Simulation summary

hydrogen interstitial in melt-quenched amorphous InGaZnO4 (3 K/ps), mean over samples | HISS + transition-state theory with r2SCAN prefactors (remark: a learned potential made the glass; the activation energy is too high, to judge by measurements) | Arrhenius activation energy of the defect diffusivity (q = +1, 100–400 °C): 1.30 eV